SrCaS2O8 (space group R-3), +1.6% [0001] uniaxial strain, lateral dimensions fixed by MVS => calculated smallest valence-to-conduction band gap at the same k-point 7.325 eV